Simulation summary

an intermediate of the gas-phase ligand exchange Ni(CH2CHCH2)Cp + Ga(CH3)3 → Ni(CH3)Cp + Ga(CH2CHCH2)(CH3)2, singlet, with both the old and the new bonds | ωB97M-V//ωB97X-D3(BJ) (remark: not checked against measurements) | enthalpy minus the summed enthalpies of the isolated reactants, all at 298 K 32.1 kJ mol⁻¹
product complex of the gas-phase ligand exchange Cu(dmap)2 + AlCl3 → Cu(dmap)Cl + Al(dmap)Cl2, doublet; dmap: 1-dimethylamino-2-propoxide | PW6B95-D3(BJ)//ωB97X-D3(BJ) (remark: not checked against measurements) | enthalpy minus the summed enthalpies of the isolated reactants, all at 298 K -333.5 kJ mol⁻¹
encounter complex for gas-phase conversion of NiCl₂ and AlH(CH₃)₂ into NiHCl and Al(CH₃)₂Cl by ligand exchange, triplet state | PBE0-D3(BJ)//ωB97X-D3(BJ) (remark: not checked against measurements) | enthalpy minus the summed enthalpies of the isolated reactants, all at 298 K -121.4 kJ mol⁻¹
product complex of the gas-phase protolysis Pt(MeCp)(CH3)3 + CH3SH → Pt(CH3S)(CH3)3 + MeCpH, singlet; MeCpH: 1-methylcyclopentadiene | ωB97M-V//ωB97X-D3(BJ) (remark: not checked against measurements) | enthalpy minus the summed enthalpies of the isolated reactants, all at 298 K 7.0 kJ mol⁻¹
product complex for the gas-phase ligand-exchange reaction Ti(C₂H₅)Cl₃ + Zn(C₂H₅)₂ → Ti(C₂H₅)₂Cl₂ + Zn(C₂H₅)Cl, multiplicity: singlet | r²SCAN-D4//ωB97X-D3(BJ) (remark: not checked against measurements) | enthalpy minus the summed enthalpies of the isolated reactants, all at 298 K -37.6 kJ mol⁻¹
product complex for the gas-phase ligand-exchange reaction HfH₃Cl + SiH₄ → HfH₄ + SiH₃Cl, multiplicity: singlet | ωB97M-V//ωB97X-D3(BJ) (remark: not checked against measurements) | enthalpy minus the summed enthalpies of the isolated reactants, all at 298 K 98.8 kJ mol⁻¹
pre-reaction complex of the gas-phase protonolysis Ta(N(CH₃)₂)5 + CH₃OH → Ta(N(CH₃)₂)4(CH₃O) + HN(CH₃)₂, multiplicity: singlet | r²SCAN-D4//ωB97X-D3(BJ) (remark: not checked against measurements) | enthalpy minus the summed enthalpies of the isolated reactants, all at 298 K -32.2 kJ mol⁻¹
intermediate in the gas-phase formation of CuH(CH₃)I from CuI and CH₄ via oxidative addition, singlet, with both the reactant and the product bonds | ωB97M-V//ωB97X-D3(BJ) (remark: not checked against measurements) | enthalpy minus the summed enthalpies of the isolated reactants, all at 298 K -52.6 kJ mol⁻¹
product complex for the gas-phase ligand-exchange reaction SiHCl₂CH₂CH₃ + Zn(C₂H₅)₂ → SiHCl(CH₂CH₃)₂ + Zn(C₂H₅)Cl, multiplicity: singlet | ωB97M-V//ωB97X-D3(BJ) (remark: not checked against measurements) | enthalpy minus the summed enthalpies of the isolated reactants, all at 298 K -103.4 kJ mol⁻¹
the reactant complex of the gas-phase reaction Ru(acac)2(CO) + C6H5OH → RuH(OC6H5)(acac)2(CO), singlet; second reactant: a molecular model of a phenolic hydroxyl; surface modeled: an oxidised carbon mask, or a resist; acac: acetylacetonate | PW6B95-D3(BJ)//ωB97X-D3(BJ) (remark: not checked against measurements) | enthalpy minus the summed enthalpies of the isolated reactants, all at 298 K -71.9 kJ mol⁻¹
an intermediate of the gas-phase ligand exchange Sc(Me-amd)Cp2 + AlCl3 → ScCp2Cl + Al(Me-amd)Cl2, singlet, with both the old and the new bonds; Me-amd: N,N'-dimethylacetamidinate | r²SCAN-D4//ωB97X-D3(BJ) (remark: not checked against measurements) | enthalpy minus the summed enthalpies of the isolated reactants, all at 298 K -172.9 kJ mol⁻¹
reactant complex of the gas-phase protolysis ScCp3 + CH3OH → Sc(CH3O)Cp2 + CpH, multiplicity: singlet | r²SCAN-D4//ωB97X-D3(BJ) (remark: not checked against measurements) | enthalpy minus the summed enthalpies of the isolated reactants, all at 298 K -63.2 kJ mol⁻¹
product complex for the gas-phase ligand-exchange reaction NiCl₂ + Zn(C₂H₅)₂ → Ni(C₂H₅)Cl + Zn(C₂H₅)Cl, triplet state | ωB97M-V//ωB97X-D3(BJ) (remark: not checked against measurements) | enthalpy minus the summed enthalpies of the isolated reactants, all at 298 K -134.5 kJ mol⁻¹
reactant complex of the gas-phase silylation Cu(iPr-amd) + SiH2Cl2 → Cu(SiHCl2) + HiPr-amd, singlet; HiPr-amd: N,N'-diisopropylacetamidine, iPr-amd: N,N'-diisopropylacetamidinate | ωB97M-V//ωB97X-D3(BJ) (remark: not checked against measurements) | enthalpy minus the summed enthalpies of the isolated reactants, all at 298 K -85.4 kJ mol⁻¹
an intermediate of the gas-phase oxidative addition Mo(CO)5 + GeH4 → MoH(GeH3)(CO)5, singlet, with both the old and the new bonds | PBE0-D3(BJ)//ωB97X-D3(BJ) (remark: not checked against measurements) | enthalpy minus the summed enthalpies of the isolated reactants, all at 298 K -78.4 kJ mol⁻¹
prereaction complex for gas-phase formation of Mo(CH₃O)₃Cl₂ and HCl from Mo(CH₃O)₂Cl₃ and CH₃OH by protonolysis, doublet state | PW6B95-D3(BJ)//ωB97X-D3(BJ) (remark: not checked against measurements) | enthalpy minus the summed enthalpies of the isolated reactants, all at 298 K -79.3 kJ mol⁻¹
encounter complex for gas-phase conversion of TaH(CH₃)₃Cl and AlH₃ into TaH₂(CH₃)₃ and AlH₂Cl by ligand exchange, multiplicity: singlet | r²SCAN-D4//ωB97X-D3(BJ) (remark: not checked against measurements) | enthalpy minus the summed enthalpies of the isolated reactants, all at 298 K -134.6 kJ mol⁻¹
product-side complex on the gas-phase silylation pathway from WOF₄ + Si₂Cl₆ to WO(SiCl₃)F₃ + SiCl₃F, multiplicity: singlet | PW6B95-D3(BJ)//ωB97X-D3(BJ) (remark: not checked against measurements) | enthalpy minus the summed enthalpies of the isolated reactants, all at 298 K -37.3 kJ mol⁻¹
prereaction complex for gas-phase formation of Al(NH₂)₃ and HF from Al(NH₂)₂F and NH₃ by protonolysis, multiplicity: singlet | PW6B95-D3(BJ)//ωB97X-D3(BJ) (remark: not checked against measurements) | enthalpy minus the summed enthalpies of the isolated reactants, all at 298 K -99.2 kJ mol⁻¹
prereaction complex for gas-phase formation of Ta(CH₃)₃(NH₂)₂ and HCl from Ta(CH₃)₃(NH₂)Cl and NH₃ by protonolysis, multiplicity: singlet | ωB97M-V//ωB97X-D3(BJ) (remark: not checked against measurements) | enthalpy minus the summed enthalpies of the isolated reactants, all at 298 K -55.8 kJ mol⁻¹
intermediate structure of the gas-phase ligand exchange IrF₆ + Al(N(CH₃)₂)3 ⟶ Ir(N(CH₃)₂)F₅ + Al(N(CH₃)₂)2F, quartet, whose only reacting bonds are the old Al-N and the new Al-F | PW6B95-D3(BJ)//ωB97X-D3(BJ) (remark: not checked against measurements; spin-contaminated; strong spin-orbit coupling is left out) | enthalpy minus the summed enthalpies of the isolated reactants, all at 298 K -449.2 kJ mol⁻¹
the reactant complex of the gas-phase abstraction Nb(CH3O)5 + CH3 → Nb(CH3O)4(HCHO) + CH4, doublet | ωB97M-V//ωB97X-D3(BJ) (remark: not checked against measurements) | enthalpy minus the summed enthalpies of the isolated reactants, all at 298 K -7.7 kJ mol⁻¹
the product complex of the gas-phase silylation ReCl5 + Si2H6 → Re(SiH3)Cl4 + SiH3Cl, triplet | r²SCAN-D4//ωB97X-D3(BJ) (ωB97X-V for some structures) (remark: not checked against measurements; strong spin-orbit coupling is left out) | enthalpy minus the summed enthalpies of the isolated reactants, all at 298 K -68.1 kJ mol⁻¹
product complex of the gas-phase reaction Mo(N(CH3)2)4 + Si(OH)(NH2)3 → Mo(OSi(NH2)3)(N(CH3)2)3 + HN(CH3)2, singlet; second reactant: a molecular model of a silanol on nitride; surface modeled: silicon nitride | PW6B95-D3(BJ)//ωB97X-D3(BJ) (remark: not checked against measurements; spin-contaminated) | enthalpy minus the summed enthalpies of the isolated reactants, all at 298 K -80.3 kJ mol⁻¹
gas-phase WO₂Cl₂ + GeH₂ → WO₂(GeH₂Cl)Cl insertion intermediate, singlet, with both the reactant and the product bonds | PW6B95-D3(BJ)//ωB97X-D3(BJ) (remark: not checked against measurements) | enthalpy minus the summed enthalpies of the isolated reactants, all at 298 K -128.1 kJ mol⁻¹
prereaction complex for gas-phase formation of Ga(C₂H₅)F₂ and C₂H₆ from Ga(C₂H₅)₂F and HF by protonolysis, multiplicity: singlet | r²SCAN-D4//ωB97X-D3(BJ) (remark: not checked against measurements) | enthalpy minus the summed enthalpies of the isolated reactants, all at 298 K -57.9 kJ mol⁻¹
reactant complex of the gas-phase oxidative addition Rh(Me-amd)(CO)₂ + HF → RhH(Me-amd)F(CO)₂ (Me-amd = N,N'-dimethylacetamidinate), singlet; Me-amd: N,N'-dimethylacetamidinate | PBE0-D3(BJ)//ωB97X-D3(BJ) (remark: not checked against measurements) | enthalpy minus the summed enthalpies of the isolated reactants, all at 298 K -41.2 kJ mol⁻¹
product complex for the gas-phase ligand-exchange reaction RuOF₄ + Al(CH₃)₂Cl → RuOClF₃ + Al(CH₃)₂F, multiplicity: singlet | r²SCAN-D4//ωB97X-D3(BJ) (remark: not checked against measurements) | enthalpy minus the summed enthalpies of the isolated reactants, all at 298 K -168.0 kJ mol⁻¹
entrance-channel complex of the protolysis RhF₆(g) + (CH₃)₂NNH₂(g) → Rh(CH₃N(CH₃)NH)F₅(g) + HF(g), quartet spin state | r²SCAN-D4//ωB97X-D3(BJ) (remark: not checked against measurements) | enthalpy minus the summed enthalpies of the isolated reactants, all at 298 K -271.0 kJ mol⁻¹
product complex of the gas-phase abstraction Sc(Me-amd)3 + OH → Sc(CH3NC(CH3)NCH2)(Me-amd)2 + H2O, doublet; Me-amd: N,N'-dimethylacetamidinate | r²SCAN-D4//ωB97X-D3(BJ) (remark: not checked against measurements) | enthalpy minus the summed enthalpies of the isolated reactants, all at 298 K -185.4 kJ mol⁻¹
product complex of the gas-phase ligand exchange Al(CH3)F2 + Al(CH3)3 → Al(CH3)2F + Al(CH3)2F, multiplicity: singlet | PW6B95-D3(BJ)//ωB97X-D3(BJ) (remark: not checked against measurements) | enthalpy minus the summed enthalpies of the isolated reactants, all at 298 K -198.6 kJ mol⁻¹
the reactant complex of the gas-phase protolysis WO2(OH)Cl + H2O → WO2(OH)2 + HCl, singlet | PW6B95-D3(BJ)//ωB97X-D3(BJ) (remark: not checked against measurements) | enthalpy minus the summed enthalpies of the isolated reactants, all at 298 K -39.4 kJ mol⁻¹